Simulation summary

With r²SCAN+rVV10, we obtain for the (110) surface plane of Zr4AuIn3 (P4/mmm, No. 123) a surface energy σ of 1.6 J/m2.
With r2SCAN meta-GGA, we obtain for the (001) surface of SrCaPb (Pnma) a surface energy σ of 0.6 J/m2.
With r²SCAN+rVV10, we obtain for the (100) surface plane of HfSn2O4 (P42/mbc, No. 135) a surface energy σ of 0.5 J/m2.
Calculations on the (110) surface plane of ZrPt (Cmcm, No. 63) with r²SCAN+rVV10 yield a surface energy σ of 2.2 J/m2.
With r2SCAN meta-GGA, we obtain for the (100) surface plane of SrLa2O4 (Fd-3m, No. 227) a surface energy σ of 0.8 J/m2.
Calculations on the (0001) surface of SrNi2Ge (P63/mmc) (no spin) with r2SCAN meta-GGA yield a surface energy σ of 1.0 J/m2.
With r2SCAN meta-GGA, we obtain for the (20-23) surface of YPd2In (P63/mmc) a surface energy σ of 1.3 J/m2.
Calculations on the (021) surface of Mg3UN4 (Cmmm) with r2SCAN meta-GGA yield a surface energy σ of 0.8 J/m2.
Calculations on the (104) surface plane of V5Ru2Os (I4/mmm, No. 139) with r²SCAN+rVV10 yield a surface energy σ of 3.6 J/m2.
Calculations on the (100) surface plane of SrTi4O9 (Pmmn, No. 59) with r2SCAN meta-GGA yield a surface energy σ of 0.9 J/m2.
Calculations on the (111) surface plane of Hf4AlSi (I422, No. 97) with r²SCAN+rVV10 yield a surface energy σ of 2.5 J/m2.
With r2SCAN meta-GGA, we obtain for the (11-23) surface plane of Cd4ZnO5 (R3m, No. 160) a surface energy σ of 1.0 J/m2.